{"compound": "dissociation of gaseous CuCl(NH3) into CuCl and NH3", "method": "B2GP-PLYP-D3(BJ)//ωB97X-D3(BJ)", "remark": "not checked against measurements", "bond dissociation energy at 0 K [eV]": 1.86}
{"compound": "gas-phase dissociation BCl2(OSiMe3) → BCl2 + OSiMe3", "method": "ωB97M-V//ωB97X-D3(BJ)", "remark": "not checked against measurements", "bond dissociation energy at 0 K [eV]": 6.57}
{"compound": "gas-phase dissociation AlMe2Ph → AlMe2 + Ph", "method": "CCSD(T)//ωB97X-D3(BJ)", "remark": "not checked against measurements", "bond dissociation energy at 0 K [eV]": 4.08}
{"compound": "gas-phase dissociation TeCl(SMe) → TeCl + SMe", "method": "B2GP-PLYP-D3(BJ)//ωB97X-D3(BJ)", "remark": "not checked against measurements", "bond dissociation energy at 0 K [eV]": 2.20}
{"compound": "gas-phase dissociation GeMe2Br → GeMeBr + CH3", "method": "B2GP-PLYP-D3(BJ)//ωB97X-D3(BJ)", "remark": "not checked against measurements", "bond dissociation energy at 0 K [eV]": 1.71}
{"compound": "the gas-phase dissociation IrHF2 → IrF2 + H", "method": "ωB97M-V//ωB97X-D3(BJ)", "remark": "not checked against measurements", "bond dissociation energy at 0 K [eV]": 2.62}
{"compound": "gas-phase dissociation MgH(OMe) → MgH + OCH3", "method": "PBE0-D3(BJ)//ωB97X-D3(BJ)", "remark": "not checked against measurements", "bond dissociation energy at 0 K [eV]": 3.85}
{"compound": "gas-phase dissociation CF3CH=CHCF3 → CF3CHCH + CF3", "system": "parent molecule: (E)-1,1,1,4,4,4-hexafluoro-2-butene", "method": "PBE0-D3(BJ)//ωB97X-D3(BJ)", "remark": "not checked against measurements", "bond dissociation energy at 0 K [eV]": 4.49}
{"compound": "gas-phase dissociation AlCl2(NHtBu) → AlCl2 + NHtBu", "method": "B2GP-PLYP-D3(BJ)//ωB97X-D3(BJ)", "remark": "not checked against measurements", "bond dissociation energy at 0 K [eV]": 4.30}
{"compound": "vapor-phase elimination of atomic Br from MnOBr2 to give MnOBr", "method": "PBE0-D3(BJ)//ωB97X-D3(BJ)", "remark": "not checked against measurements", "bond dissociation energy at 0 K [eV]": 2.27}
{"compound": "the gas-phase dissociation WCl5(SH) → WCl4(SH) + Cl", "method": "B2GP-PLYP-D3(BJ)//ωB97X-D3(BJ)", "remark": "not checked against measurements", "bond dissociation energy at 0 K [eV]": 2.02}
{"compound": "vapor-phase elimination of atomic I from MnI3 to give MnI2", "method": "r2SCAN-D4//ωB97X-D3(BJ)", "remark": "not checked against measurements", "bond dissociation energy at 0 K [eV]": 1.01}
{"compound": "gas-phase dissociation HfCl4(PMe3) → HfCl3(PMe3) + Cl", "method": "ωB97M-V//ωB97X-D3(BJ)", "remark": "not checked against measurements", "bond dissociation energy at 0 K [eV]": 5.09}
{"compound": "gas-phase dissociation NbO(OMe)3 → NbO(OMe)2 + OCH3", "method": "PBE0-D3(BJ)//ωB97X-D3(BJ)", "remark": "not checked against measurements", "bond dissociation energy at 0 K [eV]": 4.44}
{"compound": "gas-phase dissociation Ga(allyl)2 → Ga(allyl) + allyl", "method": "B2GP-PLYP-D3(BJ)//ωB97X-D3(BJ)", "remark": "not checked against measurements", "bond dissociation energy at 0 K [eV]": 0.64}
{"compound": "gas-phase dissociation SiMe3(O2CH) → SiMe3 + O2CH", "method": "PBE0-D3(BJ)//ωB97X-D3(BJ)", "remark": "not checked against measurements", "bond dissociation energy at 0 K [eV]": 5.09}